First-principles data

crystal; symmetry; case; functional; electron affinity (EA) [eV]
MgZn2Se3; I-4m2; (100) surface, 6.1 Å film; DFT-PBEsol; 3.68
CsRbLa2O4; P-6m2; (11-20) surface, 7.4 Å film; r2SCAN+D4; 0.60
Cs2KInCl6; Fm-3m; (110) surface, 7.7 Å film; DFT (r2SCAN); 2.61
Ge5SSe3Te; R3m; (11-20) surface, 5.9 Å film; hybrid DFT (HSE06); 4.09